Computed values

BaPd3Sn2 in P6mm by DFT-r2SCAN -> reflectance at 450 nm 46 %, reflectance at 550 nm 46 %, reflectance at 633 nm 51 %, reflectance at 650 nm 51 %
Au₄GaIn₂ in Cmcm, #63 by DFT-r2SCAN -> reflectance at 450 nm 72 %, reflectance at 550 nm 75 %, reflectance at 633 nm 76 %, reflectance at 650 nm 76 %
AlAu₄Ge in C2/c, #15 by DFT-r2SCAN -> reflectance at 450 nm 69 %, reflectance at 550 nm 71 %, reflectance at 633 nm 74 %, reflectance at 650 nm 74 %
AuBa₂Ir₃Sn₄ in P4̄m2, #115 by DFT-r2SCAN -> reflectance at 450 nm 43 %, reflectance at 550 nm 57 %, reflectance at 633 nm 59 %, reflectance at 650 nm 60 %
LaPt2Al9 in I41/amd by DFT-r2SCAN -> reflectance at 450 nm 61 %, reflectance at 550 nm 63 %, reflectance at 633 nm 64 %, reflectance at 650 nm 65 %
CrB-type GaPr by DFT-r2SCAN -> reflectance at 450 nm 44 %, reflectance at 550 nm 42 %, reflectance at 633 nm 44 %, reflectance at 650 nm 44 %
Co₃CrZr₂ in R3̄m, #166 by DFT-r2SCAN -> reflectance at 450 nm 60 %, reflectance at 550 nm 60 %, reflectance at 633 nm 62 %, reflectance at 650 nm 62 %
Al₄CaPd₈ in I4/mmm, #139 by DFT-r2SCAN -> reflectance at 450 nm 53 %, reflectance at 550 nm 54 %, reflectance at 633 nm 61 %, reflectance at 650 nm 63 %
AgMgZn₃ in P2₁/m, #11 by DFT-r2SCAN -> reflectance at 450 nm 74 %, reflectance at 550 nm 72 %, reflectance at 633 nm 72 %, reflectance at 650 nm 72 %
Al₈IrZr₂ in P4/mmm, #123 by DFT-r2SCAN -> reflectance at 450 nm 48 %, reflectance at 550 nm 49 %, reflectance at 633 nm 52 %, reflectance at 650 nm 51 %
Co₂La₆Pt in P3̄1m, #162 by r2SCAN+rVV10 -> reflectance at 450 nm 55 %, reflectance at 550 nm 53 %, reflectance at 633 nm 54 %, reflectance at 650 nm 55 %
ScTi2AlC in P4/mmm by DFT-r2SCAN -> reflectance at 450 nm 52 %, reflectance at 550 nm 50 %, reflectance at 633 nm 50 %, reflectance at 650 nm 50 %
La2ZnSi in Imm2 by DFT-r2SCAN -> reflectance at 450 nm 56 %, reflectance at 550 nm 59 %, reflectance at 633 nm 60 %, reflectance at 650 nm 60 %
B₄Mo₃W in Imm2, #44 by DFT-r2SCAN -> reflectance at 450 nm 55 %, reflectance at 550 nm 65 %, reflectance at 633 nm 64 %, reflectance at 650 nm 64 %
Ag₄Ba₂GeSb₃ in P4̄m2, #115 by r2SCAN+rVV10 -> reflectance at 450 nm 41 %, reflectance at 550 nm 37 %, reflectance at 633 nm 35 %, reflectance at 650 nm 36 %
Ti2MnRh in Fm-3m by DFT-r2SCAN -> reflectance at 450 nm 66 %, reflectance at 550 nm 63 %, reflectance at 633 nm 60 %, reflectance at 650 nm 59 %
B₂Ga₂Nb₃Ta in P3m1, #156 by DFT-r2SCAN -> reflectance at 450 nm 48 %, reflectance at 550 nm 45 %, reflectance at 633 nm 47 %, reflectance at 650 nm 48 %
C₁₈H₈N₄Se₂Te₂ in P1̄, #2 by r2SCAN+rVV10 -> reflectance at 450 nm 12 %, reflectance at 550 nm 12 %, reflectance at 633 nm 25 %, reflectance at 650 nm 24 %
Cu2TiGa in Fm-3m by DFT-r2SCAN -> reflectance at 450 nm 36 %, reflectance at 550 nm 37 %, reflectance at 633 nm 42 %, reflectance at 650 nm 44 %
Pt₃Rh₃Ta₂ in Pmmm, #47 by DFT-r2SCAN -> reflectance at 450 nm 59 %, reflectance at 550 nm 61 %, reflectance at 633 nm 58 %, reflectance at 650 nm 57 %
RuZr₃ in Cmcm, #63 by DFT-r2SCAN -> reflectance at 450 nm 55 %, reflectance at 550 nm 54 %, reflectance at 633 nm 55 %, reflectance at 650 nm 55 %
Pd4CuAl in Cmmm by DFT-r2SCAN -> reflectance at 450 nm 53 %, reflectance at 550 nm 59 %, reflectance at 633 nm 64 %, reflectance at 650 nm 64 %
TiNb5 in Cmmm by DFT-r2SCAN -> reflectance at 450 nm 54 %, reflectance at 550 nm 52 %, reflectance at 633 nm 56 %, reflectance at 650 nm 58 %
Ta2Nb5Ir in I4/mmm by DFT-r2SCAN -> reflectance at 450 nm 59 %, reflectance at 550 nm 62 %, reflectance at 633 nm 64 %, reflectance at 650 nm 64 %
PoYb in Fm3̄m, #225 by r2SCAN+rVV10 -> reflectance at 450 nm 28 %, reflectance at 550 nm 22 %, reflectance at 633 nm 21 %, reflectance at 650 nm 21 %
Al₄HfV₂ in I4/mmm, #139 by DFT-r2SCAN -> reflectance at 450 nm 47 %, reflectance at 550 nm 54 %, reflectance at 633 nm 53 %, reflectance at 650 nm 53 %
LaZn₅ in P6/mmm, #191 by DFT-r2SCAN -> reflectance at 450 nm 64 %, reflectance at 550 nm 64 %, reflectance at 633 nm 59 %, reflectance at 650 nm 60 %
B₆Ti₂W in P6/mmm, #191 by DFT-r2SCAN -> reflectance at 450 nm 46 %, reflectance at 550 nm 57 %, reflectance at 633 nm 62 %, reflectance at 650 nm 62 %
La4AuIn12 in Im-3m by DFT-r2SCAN -> reflectance at 450 nm 63 %, reflectance at 550 nm 69 %, reflectance at 633 nm 71 %, reflectance at 650 nm 72 %
Nb₂Ta in I4/mmm, #139 by DFT-r2SCAN -> reflectance at 450 nm 52 %, reflectance at 550 nm 48 %, reflectance at 633 nm 50 %, reflectance at 650 nm 52 %
Pt5Cu6Au in Cmmm by DFT-r2SCAN -> reflectance at 450 nm 57 %, reflectance at 550 nm 57 %, reflectance at 633 nm 65 %, reflectance at 650 nm 65 %
Ag₄Au₄La₃ in Immm, #71 by DFT-r2SCAN -> reflectance at 450 nm 44 %, reflectance at 550 nm 54 %, reflectance at 633 nm 61 %, reflectance at 650 nm 63 %